DFT-r2SCAN run on RbNa(BF4)2 [P-3] finished: cell volume per atom = 15 Å^3/atom
DFT-HSE06 run on Lu7Ag6F27 [P-6, #174] finished: calculated bandgap = 4.6 eV